Simulation summary

We ran DD-r²SCAN on a substitutional P atom neighboring a substitutional Sb atom in alpha-Ge (net magnetization 1 μB (q = +1), 0 μB (q = 0)) (remark: one charge is never the lowest (negative U); it has rearranged away from the named sites; the pair isn't bound at some charges; one vibration describes it poorly; such barriers missed their lab check, and real ones can be far lower) and found that its classical capture barrier from the configuration-coordinate curves (hole capture at charge 0) is 0.08 eV.
We ran r2SCAN on He bound to the Al vacancy in OsAl (Pm-3m, cubic) (He with 7 Al and 7 Os neighbours, one Os moved onto an Al site, vacancy formation included, He from He gas, removed Al referenced to the pure element) (remark: not checked against measurements) and found that its solution energy (without zero-point energy) is 4.94 eV and its solution energy (with zero-point energy) is 5.03 eV.
We ran HSE06-D3(BJ)//r²SCAN+rVV10 on the reaction PH2C(CH3)3(g) → PHC(CH3)3* + H* (dissociative adsorption) at the two atoms of one dimer (bare As and bare As) on clean AlAs(001) with the β form of the centred (4×4) reconstruction (block-centre dimer, cell 1.28 nm²) (remark: r2SCAN+rVV10 missed its lab check on barriers; other bonds change too) and found that its reverse barrier is 0.61 eV.
We ran r²SCAN+rVV10 on a gain peak (mostly the O-H stretch of hydrogen-bonded OH bonded to two Al and Hf; the higher in wavenumber of 2 such) in the infrared difference spectrum (after less before, reacting groups only, field normal to the surface, 20 cm-1 line width) of the step O-H* + HfBr4 → O-HfBr3* + HBr on (0001)-oriented α-Al<sub>2</sub>O<sub>3</sub> with a hydroxylated surface (15.3 bridging OH sites/nm²) (lateral cell size 1.4 nm²) (remark: such values missed their lab check in r2SCAN+rVV10; the product may have lower forms) and found that its harmonic wavenumber is 3389 cm-1.
When monoclinic (P21/c) HfO2 with Y on 6.25% of the cation sites, Ce on 3.12% of the cation sites and compensating vacancies on 1.56% of the O sites (stress-free, one quasi-random Hf29Y2CeO63 cell) is calculated with r2SCAN, the mean static permittivity (at fixed strain) is 18.3, the lowest principal static permittivity (at fixed strain) is 15.6, the middle principal static permittivity (at fixed strain) is 19.0 and the highest principal static permittivity (at fixed strain) is 20.3.
We ran r²SCAN on HSE06 geometries on vanadium (V, which isn't a vacancy) on Al's site in wurtzite AlN (P63mc) (charge -1, spin 3/2, about C1 symmetry, nucleus: Al with 4 N at 1.84 to 1.90 Å, 3.13 Å from the atom with the most spin) and found that its quadrupole coupling eQVzz/h of ²⁷Al is -3.87 MHz and its net spin on the atom (in its Voronoi cell) is 0.010 electrons.
When the initially clean TiO<sub>2</sub>-terminated tetragonal SrTiO<sub>3</sub>(001) slab with 0.8 HF per square nanometre adsorbed (lateral cell area of 1.21 nm²) is calculated with RPBE//r²SCAN+rVV10, the shift of the vacuum level from the unmodified surface (against the potential deep in the slab) is 0.39 eV.
When a shorted capacitor of polar (Pca21) Hf0.5Zr0.5O2 (001) between Si-ended CoSi2(001) electrodes (8 cation planes thick, ordered alloy, fluorite-type CoSi2 strained to fit the film, abrupt single-domain model, polarization counted from cubic fluorite, with 1/2 F added for each outermost cation at its top interface, polarized toward the top interface) is calculated with TASK on r²SCAN+rVV10 geometries (remark: the same calculation in HSE06 missed its lab check; the electrode is strained by up to 5.1%), the electron barrier (interface that the polarization points away from) is 1.88 eV, the electron barrier (interface that the polarization points toward) is 1.88 eV, the hole barrier (interface that the polarization points away from) is 3.44 eV and the hole barrier (interface that the polarization points toward) is 3.44 eV.
We ran HSE06 on a Cr atom occupying an In lattice site in zinc-blende InP (net magnetization 3 μB (q = 0), 4 μB (q = -1)) (remark: such values missed their lab check) and found that its relaxation energy (charge 0, from the geometry of charge -1) is 0.20 eV, its Huang Rhys factor (charge 0, from the geometry of charge -1) is 12, its effective phonon energy (charge 0, along the 0/-1 configuration coordinate) is 14 meV, its relaxation energy (charge -1, from the geometry of charge 0) is 0.19 eV, its Huang Rhys factor (charge -1, from the geometry of charge 0) is 12 and its effective phonon energy (charge -1, along the 0/-1 configuration coordinate) is 15 meV.
When interstitial Be in Ti (P63/mmc) is calculated with RPBE on r²SCAN geometries (remark: not checked against measurements), the solution energy (against bulk Be) is 1.61 eV.
We ran LAK on r²SCAN geometries on a Zn atom (bonded to 4 O at 1.93 to 2.03 Å) (the lower in coupling of 2 such) in amorphous oxide with a metal composition of In:Ga:Zn = 1:3:6 (non-defective cell, melt-quench realization 8) (remark: such values missed their lab check; a learned potential made the glass) and found that its quadrupole coupling C_Q of ⁶⁷Zn is -19.4 MHz.
We ran PBEsol on Ni<sub>2</sub>Si (Pnma, orthorhombic) (Co<sub>2</sub>Si structure with b < a < c, under uniaxial tensile stress in the [100] direction) (remark: the same calculation in r2SCAN missed its lab check) and found that its ideal tensile strength (first peak of the true stress) is 5.95 GPa.